Calculations on the reaction C2H5O* + H2O → EtOH + OH* at a full inhibitor layer of ethanol (bound by EtOH + OH* → C2H5O* + H2O; 4.7 per nm²) on non-crystalline Ta$_2$O$_5$ with 4.7 surface OH groups per square nanometer (surface cell area 1.27 nm²) with r2SCAN+rVV10 (remark: one patch of a glass that a learned potential made; the slab has a lower form) yield a length of the O-Ta bond created by the reaction, measured in the product of 1.90 Å.